Simulation summary

InGaZnO₄ quenched into the amorphous state at 3 K ps⁻¹, O atom (bonded to 2 Ga and 1 Zn; 3.73 Å from the defect) at interstitial H (charge -1; as H on metal; nearest metals In at 1.8 Å, Ga at 1.9 Å, Ga at 2.5 Å, Ga at 2.8 Å and In at 3.8 Å) | r2SCAN (remark: such values missed their lab check; a learned potential made the glass; usually not the lowest form at this charge; includes a lasting rearrangement of the glass) | ¹⁷O quadrupole coupling C_Q (eQV_zz/h): 3.14 MHz | EFG asymmetry parameter η: 0.77